DFT results

crystal, symmetry, case, functional, remark, result
Nb2Cr2CN, P21/m, "neutral H interstitial, 24-atom cell", r2SCAN, -, maximum change in position of a host atom 0.083 Å
Cs2Ga2Cl3F3, No. 160, -, HSE06, -, theoretical energy band gap 4.17 eV
IGZO (InGaZnO4), No. 160, "Al-on-Zn substitution, 1 in 4", RPBE, -, substitution energy -2.45 eV
ordered Al0.25Ga0.75As, No. 221, -, PBE, -, lattice constant a 5.376 Å
Hf3Zr5C2N6, No. 6, -, LDA, doubtful: it includes the strain energy of another functional's geometry, formation energy -2.07 eV/atom
ordered Ga0.5Al0.5N, -, "thin (11-20)-oriented layer, about 8 Å thick, with In for the outermost Al", HSE06@PBE, -, ionization potential 6.29 eV
GeSi2N4(010), No. 11, 4.4 Å film, PBE, -, electron affinity χ 5.06 eV
Ni3Bi4(001), No. 12, 10.9 Å film, PBEsol, -, mean nearest-neighbour (NN) spacing 2.600 Å; film thickness (nucleus to nucleus) 8.984 Å; separation of the closest pair of atoms 2.537 Å